First-principles data

compound  symmetry  system  method  remark  result
NH2/NH-terminated β-Si3N4(0001) (6.0 NH2 nm⁻², 6.0 NH nm⁻²)  -  band of the scissor of NH2 bonded to Si (one mode per cell) at the reacting site after the step N-H* + SiMe3Cl → N-SiMe2Cl* + CH4, supercell cross-section 1.5 nm²  DFT-PBEsol  not checked against measurements; the product may have lower forms  IR band intensity per simulation cell (electric field along the surface normal) 15 km/mol
monoclinic ZrO2  -  interstitial Pt  r2SCAN with HSE06 band edges  a lower state may be missing; spin-orbit coupling matters here, and is left out; less sure for a partly filled d or f shell; the host's gap may be too narrow  (0/2+) charge transition level above the VBM 3.27 eV; (0/2+) charge transition level below the CBM 1.93 eV
a-Ga-Zn-O (cation ratio Ga:Zn = 5:1)  -  O atom (neighbours Ga at 1.81 Å (which has 4 O), Ga at 1.82 Å (4 O); 2.23 Å from the defect) at an O vacancy (charge +1; the missing O was bonded to 3 Ga; nearest metals Ga at 1.8 Å, Ga at 1.9 Å, Ga at 2.9 Å, Zn at 3.7 Å and Ga at 3.7 Å)  HSE06 on r2SCAN geometries  a learned potential made the glass; this form is never the stable one in HSE06  site-projected s spin magnetisation (PAW sphere) 0.014 electrons; n_p↑ − n_p↓ within the atomic PAW sphere 0.036 electrons
polar o-phase ZrO2 with Ge on 6.25% of cation sites, the dopants occupying neighbouring cation planes one after another, perpendicular to the Pca2_1 c axis  -  Zr30Ge2O64 periodic cell, no epitaxial constraint, relaxed lattice  DFT-r2SCAN  not checked against measurements  mean high-frequency relative permittivity 4.96
thermal atomic layer deposition of ruthenium on Ru(0001) with RuCp(CO)2Me as the precursor and N2O as the co-reactant  -  doses: 10 Pa for 2 s then 100 Pa for 10 s, with 5 s purges  a mean-field microkinetic model on optB88-vdW//rev-vdW-DF2 (worse than guessing on published processes)  this model missed its lab check; the model has no sink for the precursor's carbon, so any that stays limits growth; no growth of Ru, with solid C favoured; that may be false, as this functional puts deposition too far uphill; the cycles swing, perhaps falsely, and their mean is taken  net Ru gain per ALD cycle at a substrate temperature of 300 °C 0.13 atoms/nm²
ZrNi2Si2  I4/mmm  -  RPBE + Boltzmann transport  the same calculation in r2SCAN missed its lab check  ρ_a(673 K), phonon-limited 41.6 μΩ·cm; ρ_c(673 K), phonon-limited 22.9 μΩ·cm; average electrical resistivity over crystal directions at 673 K, phonon scattering only 32.7 μΩ·cm
unmodified gold (111)  -  ordered monolayer of the phosphonic acid C12H27O3P (R-PO(OH)2 → RPO3* + H2, R = dodecyl), Γ = 4.58 molecules nm⁻², 1/cell  optB88-vdW on rev-vdW-DF2 geometries  not checked against measurements; without the herringbone reconstruction  SAM formation energy per molecule vs the unfunctionalized surface and gas-phase precursor (negative if exothermic) -0.16 eV
isolated neutral Ca–Ge atom pair  -  lowest state found, referenced to the free atoms  scalar-relativistic r2SCAN  not checked against measurements  interaction energy at a separation of 1.1 Å 68.97 eV; interaction energy at a separation of 1.2 Å 45.17 eV; interaction energy at a separation of 1.3 Å 29.67 eV; interaction energy at a separation of 1.4 Å 19.59 eV; interaction energy at a separation of 1.5 Å 13.00 eV; interaction energy at a separation of 1.6 Å 8.620 eV